Calculations on the initial uptake of bis(ethylcyclopentadienyl)ruthenium after the inhibitor thiophene (100 Pa; a layer with a one-molecule gap in each cell wherever it stays) on clean Ru(0001) vs. methylated amorphous SiO₂ as a proxy for SiOCH, with Si-CH₃ and OH densities of 2.8 and 1.4 nm⁻² (precursor pressure of 10 Pa) with transition-state theory on rev-vdW-DF2//r²SCAN+rVV10 (no better than guessing on published processes) (remark: this method missed its lab check on sticking probabilities; first steps on ideal surfaces, not a film's selectivity; one patch of a glass that a learned potential made; the slab may have a lower form; this approach missed its lab check on selectivity; uptake on Ru(0001) may be too high; uptake on SiOCH may be too high) yield a log10 of the uptake selectivity for Ru(0001) over SiOCH (ratio of rates) at 250 °C of 16.2 and a log10 of the uptake selectivity for Ru(0001) over SiOCH (ratio of rates) at 350 °C of 12.9.